First-principles data

## HfSnS$_2$Te$_2$ [P3m1, No. 156], neutral vacant Te site (site 2 of 4), pure-element reservoirs, 36-atom supercell
rVV10 results
remark: doubtful
energy of formation: 2.7 eV

## K$_2$AgCuF$_6$ [I4/mmm, No. 139], neutral interstitial He atom, 30-atom supercell
DFT (PBEsol) results
DOS within ~0.4 eV of E$_F$: 0.306 states/eV per atom

## In6NPAs4 [Pm]
SOGGA11 results
calculated energy of the lowest unoccupied state relative to the highest occupied state: 0.000 eV

## HfTi$_4$Se$_8$Te$_2$ [P-3m1, No. 164], neutral native Te interstitial, pure-element reservoirs, 45-atom supercell
rev-vdW-DF2 results
remark: doubtful: it includes the strain energy of another functional's geometry
energy of formation: 2.6 eV

## TiNb3CN3 [R3m], (11-20) surface, 7.7 Å film
DFT (PBEsol) results
DOS within ~0.2 eV of E$_F$: 0.419 states/eV per atom

## Mg$_3$Ir$_2$ZnSi$_2$ [P3m1, No. 156]
optB88-vdW results
DOS within ~0.4 eV of E$_F$: 0.258 states/eV per atom

## Mg$_4$Au$_6$InHg [P2/m, No. 10]
r2SCAN meta-GGA results
average volume per atom: 18 Å^3/atom

## tetragonal strontium molybdate, H on the O site, H doping level: 12.5%
HSE06 hybrid DFT results
calculated largest gap near E$_F$: 2.845 eV
calculated energy of the lowest unoccupied state relative to the highest occupied state: 2.321 eV
net μ$_{spin}$ per cell: 1 μB

## LiMgBN2 [I-4m2], (100) surface, 11.3 Å film
HSE06 hybrid DFT results
ionization potential (IP): 5.5 eV

## ordered CuGa$_{0.5}$Al$_{1.5}$ [P-4m2, No. 115], neutral vacant Al site (site 2 of 3), pure-element reservoirs, 48-atom supercell
r²SCAN+SOC results
remark: doubtful
energy of formation: 2.3 eV

## Y$_2$PtIn(110) surface [P4/mmm, No. 123], film 7.5 angstroms in thickness
PET-OMat-S (machine-learned potential) results
surface energy: 0.9 J/m²

## YSc$_2$CuAl$_3$Ge$_2$(010) surface [Amm2, No. 38], film 5.9 angstroms in thickness
DFT (PBEsol) results
calculated VBM–CBM gap: 0.0 eV

## RhIn$_2$(111) surface [Fm-3m, No. 225], film 10.9 angstroms in thickness
r²SCAN+SOC results
remark: doubtful
DOS within ~0.2 eV of E$_F$: 0.498 states/eV per atom

## HfCrAl$_6$ [P4/mmm, No. 123], Mo on the Cr site, 1 out of 4
DFT (PBEsol) results
DOS within ~0.4 eV of E$_F$: 0.402 states/eV per atom
spin polarization ratio near the Fermi energy: 12.89 %
net μ$_{spin}$ per cell: 4.95 μB
maximum atom-resolved spin moment: 1.859 μB

## RhAuIn$_4$(101) surface [P4/mmm, No. 123], film 3.7 angstroms in thickness
HSE06 hybrid DFT results
remark: doubtful
work function Φ: 3.9 eV

## Ta$_2$RuRhCo$_2$Al$_2$ [P-4m2, No. 115]
PET-OMat-S (machine-learned potential) results
average volume per atom: 14 Å^3/atom